Computed values

ordered Sn$_{2}$Ge$_{0.5}$Si$_{0.5}$C (Pm, #6), uniaxially strained by +1.5% along [100] by r2SCAN => V/N 22.6 Å^3/atom
ordered AuInS$_{1.5}$Te$_{0.5}$ (C2, #5) by PBEsol => density ρ 6.982 g/cm^3, unit cell dimension a 12.41 Å, b-axis length 5.955 Å, c 6.084 Å, angle β between the conventional lattice vectors a and c 116.4 deg, average of the 4 shortest interatomic distances from the Au site 2.671 Å
YbH$_{4}$As$_{2}$ (I4$_{1}$/amd, #141) by PBEsol (remark: 4f levels left out) => harmonic mean of the directional hole effective masses 0.499 m0
ordered W$_{0.5}$Mo$_{0.5}$S$_{1.25}$Te$_{0.75}$ (P3m1, #156), uniaxially strained by -0.8% along [11$\bar{2}$0] by LDA (remark: doubtful: the gap is so narrow that the bands may be crossed or inverted) => computed E$_{g}$ 0.11 eV
Co$_{5}$Si (P$\bar{6}$2m, #189) by PET-OMat-S (machine-learned potential) => Voigt–Reuss–Hill shear modulus 86.46 GPa, VRH Young's modulus 224.9 GPa, C$_{11}$ 314.2 GPa, C$_{12}$ 148.4 GPa, C$_{13}$ 104.5 GPa, C$_{33}$ 348.1 GPa
LaNiAs$_{2}$ (P4/nmm, #129) by MS2 (remark: doubtful: it includes the strain energy of another functional's geometry) => E$_{f}$ -0.96 eV per atom
PbLaPSe (R3m, #160) by LAK => E$_{f}$ -1.32 eV per atom
Hf$_{3}$Pt$_{2}$NiSi$_{3}$ (P3m1, #156) by r2SCAN => computed E$_{g}$ 0.98 eV
Zn3Se2Te (P3m1) by Stillinger-Weber (force field) => V/N 24.7 Å^3/atom
LaMn$_{2}$Si$_{2}$N (Cmmm, #65), uniaxial [100] strain of +1%, laterally clamped by MACE-MPA-0 (machine-learned potential) => strain-induced change in total energy 1.239 meV atom⁻¹, axial stress under uniaxial loading (tensile positive) 2.738 GPa
ZrTi2Pd5 (Imm2) by PET-OMAD-S (machine-learned potential) => V/N 15.8 Å^3/atom
BiN2F5 (Immm), +3% biaxial strain in the (100) plane by evGW0@r²SCAN => computed E$_{g}$ 7.35 eV